First-principles data

Calculations on the (111) facet of PbF2 (Fm-3m) (3.5-Å-thick slab) with LDA yield an ionization energy of 7.25 eV.
Calculations on the (110) facet of chalcopyrite CuGaSe2 (I-42d) (6.0-Å-thick slab) with LDA yield an ionization energy of 5.46 eV.
With HSE06@PBE, we obtain for a (100) film of Al2O3 (about 12 Å thick, with In for the outermost Al) an ionization energy of 7.74 eV.
Calculations on the (10-10) surface of 2H-SiC (P63mc) (13.3 Å film, hydrogen-capped) with LDA yield an ionization energy of 5.06 eV.
Calculations on a sheet of PbBrI (R3m) (1 layer) with HSE06@PBE (remark: doubtful) yield an ionization energy of 7.32 eV.
Calculations on the (110) facet of ordered Si0.5Sn0.5 (F-43m) (10.7-Å-thick slab passivated with hydrogen) with HSE06@PBE yield an ionization energy of 4.83 eV.
With GGA-PBE, we obtain for the (11-20) facet of In3PAs2 (P3m1) (8.5-Å-thick slab) an ionization energy of 4.92 eV.
Calculations on the (11-20) surface of InGaNSb (R3m) (3.9 Å film) with GGA-PBEsol yield an ionization energy of 5.11 eV.
With GGA-PBE, we obtain for the (11-20) facet of GaAlNAs (P3m1) (5.4-Å-thick slab) an ionization energy of 5.11 eV.
With GGA-PBE, we obtain for a 2D slab of Ge5SiAsP5 (remark: doubtful) an ionization energy of 5.69 eV.
Calculations on the (11-20) facet of YAlO3 (R-3c) (10.6-Å-thick slab) with GGA-PBE yield an ionization energy of 6.45 eV.
Calculations on the (110) facet of SnSeS (Imma) (10.6-Å-thick slab) with GGA-PBEsol yield an ionization energy of 5.82 eV.